{"formula": "NpCeS4", "sg": "P4/mmm, No. 123", "case": "237Np Mössbauer spectroscopy", "xc": "r2SCAN meta-GGA", "isomer shift (IS) at the Np site relative to NpAl2 [mm/s]": 3}
{"formula": "Mn2NpSi2", "sg": "I4/mmm, No. 139", "case": "237Np Mössbauer spectroscopy", "xc": "r2SCAN meta-GGA", "isomer shift (IS) at the Np site relative to NpAl2 [mm/s]": 10}
{"formula": "Ga4Np", "sg": "Imma, No. 74", "case": "237Np Mössbauer spectroscopy", "xc": "r2SCAN meta-GGA", "isomer shift (IS) at the Np site relative to NpAl2 [mm/s]": 16}
{"formula": "Cs4Y3NpSe8", "sg": "R-3m", "case": "237Np Mössbauer spectrum", "xc": "r²SCAN+rVV10", "isomer shift (IS) at the Np site relative to NpAl2 [mm/s]": 23}
{"formula": "K3Ac2NpSe6", "sg": "C2/m", "case": "237Np Mössbauer spectrum", "xc": "r²SCAN+rVV10", "isomer shift (IS) at the Np site relative to NpAl2 [mm/s]": 26}
{"formula": "NpCrK2Te4", "sg": "P2/m, No. 10", "case": "237Np Mössbauer spectroscopy", "xc": "r²SCAN+rVV10", "isomer shift (IS) at the Np site relative to NpAl2 [mm/s]": 18}
{"formula": "K2GaNpCl6", "sg": "R3", "case": "237Np Mössbauer spectrum", "xc": "r2SCAN meta-GGA", "isomer shift (IS) at the Np site relative to NpAl2 [mm/s]": 29}
{"formula": "Na2Sr2NpO6", "sg": "C2/m", "case": "237Np Mössbauer spectrum", "xc": "r2SCAN meta-GGA", "isomer shift (IS) at the Np site relative to NpAl2 [mm/s]": -61}
{"formula": "In2NpBr4F2", "sg": "C2/m", "case": "237Np Mössbauer spectrum", "xc": "r²SCAN+rVV10", "isomer shift (IS) at the Np site relative to NpAl2 [mm/s]": -5}
{"formula": "CsInNpBr6", "sg": "P312", "case": "237Np Mössbauer spectrum", "xc": "r2SCAN meta-GGA", "isomer shift (IS) at the Np site relative to NpAl2 [mm/s]": 0.00}
{"formula": "Zr2NpNa3S6", "sg": "C2/m, No. 12", "case": "237Np Mössbauer spectroscopy", "xc": "r2SCAN meta-GGA", "isomer shift (IS) at the Np site relative to NpAl2 [mm/s]": 15}
{"formula": "NpCeLi2Se4", "sg": "P2/m, No. 10", "case": "237Np Mössbauer spectroscopy", "xc": "r2SCAN meta-GGA", "isomer shift (IS) at the Np site relative to NpAl2 [mm/s]": 22}
{"formula": "NpP2S6", "sg": "P42/m, No. 84", "case": "237Np Mössbauer spectroscopy", "xc": "r²SCAN+rVV10", "isomer shift (IS) at the Np site relative to NpAl2 [mm/s]": 1}
{"formula": "K4NpO10S2Cl", "sg": "P2/c, No. 13", "case": "237Np Mössbauer spectroscopy", "xc": "r2SCAN meta-GGA", "isomer shift (IS) at the Np site relative to NpAl2 [mm/s]": -16}
{"formula": "Cs4U3NpS12", "sg": "Im-3m", "case": "237Np Mössbauer spectrum", "xc": "r²SCAN+rVV10", "isomer shift (IS) at the Np site relative to NpAl2 [mm/s]": -5}
{"formula": "Li3NpPu2Te6", "sg": "C2/m", "case": "237Np Mössbauer spectrum", "xc": "r²SCAN+rVV10", "isomer shift (IS) at the Np site relative to NpAl2 [mm/s]": 23}